a 4-atom Ir cluster on Si(111), with one CH3 on each top Si atom, lowest form found, unreacted with the surface / rev-vdW-DF2 (remark: the same calculation in r2SCAN+rVV10 missed its lab check) / energy per atom relative to the bulk metal: 3.71 eV / binding energy per atom against free atoms (positive if bound): 4.00 eV
a 5-atom Rh cluster on α-cristobalite SiO2(101) with 4.9 F per nm², lowest form found, unreacted with the surface / rev-vdW-DF2 (remark: the same calculation in r2SCAN+rVV10 missed its lab check; rests on an intact structure that is metastable against reacting with the surface) / energy per atom relative to the bulk metal: 2.83 eV / binding energy per atom against free atoms (positive if bound): 3.28 eV / energy to split into adsorbed clusters of 3 and 2 atoms: 5.10 eV
Mo_4 cluster adsorbed on a freestanding MoS$_2$ monolayer with a top-side S vacancy concentration of 1/16, minimum-energy configuration found, non-reacted with the surface / DFT (PBEsol) (remark: the same calculation in r2SCAN+rVV10 missed its lab check; rests on an intact structure that is metastable against reacting with the surface) / energy per atom relative to the bulk metal: 2.31 eV / binding energy per atom against free atoms (positive if bound): 4.81 eV